BaPbMo2O6 (space group Fm-3m, #225)
functional: r²SCAN+rVV10
remark: doubtful: the cell and its end members may not have kept one structure
energy of mixing from BaMoO3 and PbMoO3 in the Pm-3m structure: 0.037 meV/atom